Simulation summary

Q: What does r2SCAN give for the (110) facet of Nd₃InC (space group #221)?
A: The surface energy is 1.05 J/m².